{"formula": "TbNi2O4", "sg": "Cmcm", "xc": "PBE+U", "a-axis lattice constant [Å]": 3.140, "b-axis length [Å]": 9.802, "lattice parameter c [Å]": 9.749}